| Crystal | Space group | Case | Method | Result |
|---|---|---|---|---|
| MgLa3Ru | Pm-3m | on the lattice of MgLa3Fe | r2SCAN | density of states within about 0.2 eV of the Fermi level 0.934 states/eV per atom |
| Cr<sub>3</sub>WNb<sub>4</sub>N<sub>4</sub> | Amm2 | uniaxially strained by -0.5% along [100] | r2SCAN | volume 11.4 Å³ per atom |